{"formula": "triclinic Cu4Ag2Al9", "sg": "P-1", "xc": "PET-MAD-S 1.6 (machine-learned potential)", "Debye temperature (elastic) [K]": 362.5}
{"formula": "SrRh2Si2", "sg": "I4/mmm", "xc": "GGA-PBEsol", "Debye temperature (elastic) [K]": 433.1}
{"formula": "tetragonal Ti2FeCu", "sg": "P4/mmm", "xc": "r²SCAN", "Debye temperature (elastic) [K]": 424.8}
{"formula": "monoclinic Ba2Li2HfS5", "sg": "C2/m", "xc": "GGA-PBEsol", "Debye temperature (elastic) [K]": 281.9, "hole effective mass (harmonic mean over directions) [mₑ]": 0.651}